DFT results

ScAl (Pm-3m), dissolved Nb, rich limits set by the pure elements or spontaneous vacancies, ignoring other compounds by RPBE on r2SCAN geometries (remark: the same calculation in r2SCAN missed its lab check; this route is in doubt) -> Q (V_Sc mechanism, equilibrium, Sc-rich, from the most stable site) 4.00 eV, Q (V_Al mechanism, equilibrium, Sc-rich, from the most stable site) 3.08 eV, Q (V_Sc mechanism, equilibrium, Al-rich, from the most stable site) 1.47 eV, Q (V_Al mechanism, equilibrium, Al-rich, from the most stable site) 4.01 eV